Simulation summary

With r²SCAN+rVV10, we obtain for Co4 Ru1 Zr5 (110) (P4/mmm) (9.0 Å thin film) an electron work function of 4.07 eV.
With r²SCAN, we obtain for a neutral P-on-As antisite (site 4 of 5) in As5 Ga5 In2 P2 (Imm2) (28-atom simulation cell) a mean outward relaxation of the nearest neighbours around the defect of -0.059 angstrom and a maximum atomic displacement in the host lattice of 0.062 angstrom.
With HSE, we obtain for BeZnCd4Te6 (Cm) an average distance between Be and its 4 nearest neighbours of 2.465 angstrom and an average distance between Zn and its 4 nearest neighbours of 2.655 angstrom.
Calculations on Ta incorporated on the Nb sublattice (site 1 of 2) in Mo4 Nb2 W1 (R3m) (site fraction 1/8) with GGA-PBEsol yield a mean density of states in a window of roughly ±0.4 eV centred on EF of 0.508 states/eV per atom.
Calculations on Bi3 Sb2 Te2 (100) (C2/m) (21.6 Å thin film) with MVS yield a mean density of states in a window of roughly ±0.2 eV centred on EF of 0.233 states/eV per atom.
With HSE, we obtain for La2 Mn3 P4 Rh1 (P-4m2) a mean density of states in a window of roughly ±0.4 eV centred on EF of 0.384 states/eV per atom.
With HSE, we obtain for Pb4 S5 Sn1 (100) (C2/m) (12.0 Å thin film) an EA of 3.49 eV.
With GGA-PBEsol, we obtain for rhombohedral Y2Co17 a mean density of states in a window of roughly ±0.4 eV centred on EF of 1.144 states/eV per atom, a degree of spin polarisation around EF of -62.80 % and a highest spin magnetic moment among all atomic sites of 1.682 Bohr magnetons.